Calculated properties

Sr12Ti8O27 (P-1) by r²SCAN+U → C44 68.8 GPa, C55 70.5 GPa, C66 91.4 GPa, C14 0.3 GPa, C15 -0.5 GPa, C16 0.0 GPa
C₁₈H₂₂N₂O₆ (C2) by r²SCAN+rVV10 → C44 5.1 GPa, C55 5.5 GPa, C66 3.8 GPa, C15 1.0 GPa, C25 -2.0 GPa, C35 -1.7 GPa
In₄MgGeSe₈ (R3m) by r²SCAN+rVV10 → C11 95.7 GPa, C12 49.2 GPa, C13 41.1 GPa, C33 81.0 GPa, C44 14.4 GPa, C14 10.1 GPa
C₁₆H₁₂Cd₃N₂O₁₆ (P-1) by r²SCAN+rVV10 → C11 51.6 GPa, C12 11.5 GPa, C13 16.9 GPa, C22 64.2 GPa, C23 34.2 GPa, C33 93.0 GPa
Y₅SeS₄ (C2/m) by r2SCAN meta-GGA → C11 134 GPa, C12 90.1 GPa, C13 61.7 GPa, C22 154 GPa, C23 40.8 GPa, C33 184 GPa
Ni₄Hf₃Si₄ (Immm) by r2SCAN meta-GGA → C11 338 GPa, C12 126 GPa, C13 109 GPa, C22 326 GPa, C23 98.3 GPa, C33 375 GPa
SrCuIn2 (Cmcm) by r2SCAN meta-GGA → C11 90.7 GPa, C12 37.2 GPa, C13 40.0 GPa, C22 61.9 GPa, C23 15.7 GPa, C33 94.7 GPa
Ag₂O₅S (C2/m) by r2SCAN meta-GGA → C46 8.3 GPa
Zr3GeB (Cmcm) by r2SCAN meta-GGA → C11 215 GPa, C12 120 GPa, C13 79.4 GPa, C22 145 GPa, C23 90.3 GPa, C33 277 GPa
LaCoSi (P21/c) by r2SCAN meta-GGA → C44 34.3 GPa, C55 30.3 GPa, C66 40.3 GPa, C15 -21.4 GPa, C25 5.0 GPa, C35 3.6 GPa
IrBaSb₂ (Cmcm) by r²SCAN+rVV10 → C11 118 GPa, C12 40.9 GPa, C13 46.3 GPa, C22 125 GPa, C23 60.4 GPa, C33 140 GPa
AlCu₅Pd₄ (P-1) by r2SCAN meta-GGA → C11 278 GPa, C12 109 GPa, C13 129 GPa, C22 273 GPa, C23 124 GPa, C33 267 GPa
ZrPtCuAl (F-43m) by r2SCAN meta-GGA → C11 196 GPa, C12 153 GPa, C44 38.2 GPa
Y₂La₂Ge₂O (I4/mmm) by r2SCAN meta-GGA → C11 166 GPa, C12 47.9 GPa, C13 39.8 GPa, C33 115 GPa, C44 33.1 GPa, C66 63.7 GPa
V₂Ca₃O₃S₄ (P6₃) by r2SCAN meta-GGA → C11 80.7 GPa, C12 58.6 GPa, C13 42.4 GPa, C33 95.3 GPa, C44 20.5 GPa
Mn₃Ag₂S₆ (C2/m) by r2SCAN meta-GGA → C46 1.1 GPa